DFT results

Calculations on Ni on Mg's site in Mg3P2 (Ia-3) (in the growth that favours it most) with r2SCAN with HSE06 band edges (remark: further charges may be stable) yield a ΔHf (EF = E_VBM + Eg/2) of 1.82 eV.